Task: estimate the DFT-r2SCAN result for a regular C-C bond with added H and OH near the interface of SiO2 on the polar faces of 4H-SiC (model 4) (1.1 Å into the 4H-SiC from interface 1, the Si face, (0001), of 4H-SiC against SiO2) (remark: one site in one model; the defect moves or rebonds away from this site; a lower structure may be missing; its depth differs with its charge; not checked against measurements).
Answer: binding energy (positive if bound) relative to a free H atom and a free OH radical (charge +1 before and after) 5.14 eV